harmonic transition-state theory on RPBE//rev-vdW-DF2 run on the reaction CH2NCCH* → CHCN* + CH2* on Al/Cu-terminated η2-CuAl(001) (axes b < c < a) finished: log10 of the forward rate constant in s⁻¹ (200 °C) = 2.0, log10 of the forward rate constant in s⁻¹ (300 °C) = 4.2, log10 of the forward rate constant in s⁻¹ (400 °C) = 5.8, log10 of the backward rate constant in s⁻¹ (300 °C, per site at unit coverages) = -1.3, log10 of the reaction probability per collision from the gas (300 °C) = 0.0
harmonic transition-state theory on rev-vdW-DF2 run on dissociation of adsorbed Pt(CH2CHCH2)2 into adsorbed Pt(CH2CHCH2)(CH2CHCH) and H on Pt(111) (remark: this method missed its lab check on barriers) finished: log10 of the forward rate constant in s⁻¹ (200 °C) = 5.4, log10 of the forward rate constant in s⁻¹ (300 °C) = 6.8, log10 of the forward rate constant in s⁻¹ (400 °C) = 7.8, log10 of the backward rate constant in s⁻¹ (300 °C, per site at unit coverages) = 5.0, log10 of the reaction probability per collision from the gas (300 °C) = 0.0
harmonic transition-state theory on optB88-vdW//rev-vdW-DF2 run on the reaction Rh(cod)(Cp)* + H* → Rh(cod)* + CpH* on Rh(211), cod: 1,5-cyclooctadiene (remark: the same calculation in rev-vdW-DF2 missed its lab check on barriers; an adsorbate's ring lies on the surface, and has nearly left its metal; the saddle is only one stage's, and another may be higher; a lower path, on which other bonds change too, may exist; DFT didn't follow the whole path) finished: log10 of the forward rate constant in s⁻¹ (200 °C, per site at unit coverages) = 3.4, log10 of the forward rate constant in s⁻¹ (300 °C, per site at unit coverages) = 5.1, log10 of the forward rate constant in s⁻¹ (400 °C, per site at unit coverages) = 6.3
harmonic transition-state theory on r²SCAN+rVV10//rev-vdW-DF2 run on MoOCl4* → MoCl4* + O* on Mo(321) precovered with 7.2 Cl/nm², supercell area of 1.11 nm² (remark: the same calculation in rev-vdW-DF2 missed its lab check on clean surfaces' barriers; an adsorbed state may be short-lived; it may split as it lands; the layer rearranges into a higher form than its reference, and a lower one may exist; further bonds break past the saddle) finished: log10 of the forward rate constant in s⁻¹ (200 °C) = 12.9, log10 of the forward rate constant in s⁻¹ (300 °C) = 12.9, log10 of the forward rate constant in s⁻¹ (400 °C) = 12.9
harmonic transition-state theory on rev-vdW-DF2 run on decomposition of surface-bound AlH(CH3)2 to surface-bound Al(CH3)2 and H on Al-terminated RuAl(100) bearing a Cp precoverage of 3.1 per nm², supercell area of 1.61 nm² (remark: this method missed its lab check on clean surfaces' barriers; an adsorbed state may be short-lived) finished: log10 of the forward rate constant in s⁻¹ (200 °C) = 2.5, log10 of the forward rate constant in s⁻¹ (300 °C) = 4.2, log10 of the forward rate constant in s⁻¹ (400 °C) = 5.3, log10 of the backward rate constant in s⁻¹ (300 °C, per site at unit coverages) = 3.2
harmonic transition-state theory on r²SCAN+rVV10//rev-vdW-DF2 run on elementary step Ir(acac)(CO)2(ads) → Ir(acac)(CO)(ads) + CO(ads) on NH-precovered Ir(211) (7.7 NH/nm²), 1.82 nm² cell, acac: acetylacetonate (remark: the same calculation in rev-vdW-DF2 missed its lab check on clean surfaces' barriers; it may split as it lands; the barrier may be far too high, as the path may not begin at the reactant's lowest pose; the surface itself rearranges; the layer rearranges into a higher form than its reference, and a lower one may exist; may be too fast, as any rise to the separated fragments isn't counted) finished: log10 of the forward rate constant in s⁻¹ (200 °C) = 4.7, log10 of the forward rate constant in s⁻¹ (300 °C) = 6.1, log10 of the forward rate constant in s⁻¹ (400 °C) = 7.1
harmonic transition-state theory on r²SCAN+rVV10//rev-vdW-DF2 run on the reaction SiBr2CH3* → SiBrCH3* + Br* on Si-terminated hexagonal MoSi2(10-11) (remark: the same calculation in rev-vdW-DF2 missed its lab check on barriers; no saddle, as the path falls straight to the products) finished: log10 of the forward rate constant in s⁻¹ (200 °C) = 11.1, log10 of the forward rate constant in s⁻¹ (300 °C) = 11.3, log10 of the forward rate constant in s⁻¹ (400 °C) = 11.4
harmonic transition-state theory on RPBE//rev-vdW-DF2 run on the reaction Ni(CH2CHCH2)2* + O* → Ni(CH2CHCH2)* + CH2CHCH2O* on Ni(111) (remark: the saddle is only one stage's, and another may be higher; DFT didn't follow the whole path) finished: log10 of the forward rate constant in s⁻¹ (200 °C, per site at unit coverages) = 1.3, log10 of the forward rate constant in s⁻¹ (300 °C, per site at unit coverages) = 3.4, log10 of the forward rate constant in s⁻¹ (400 °C, per site at unit coverages) = 4.9, log10 of the backward rate constant in s⁻¹ (300 °C, per site at unit coverages) = 3.5